Computed values

- iridium on rhenium on ruthenium (0001) at a temperature of 150 °C and a pressure of 100 Pa: RPBE lowest exchange energy with the second layer 0.34 eV, barrier of OH + H 0.51 eV
- platinum on the (0001) face of ruthenium at 90 °C: VASP (RPBE) lowest exchange energy with the second layer 0.61 eV, desorption temperature 318 K, CO coverage 0.25 ML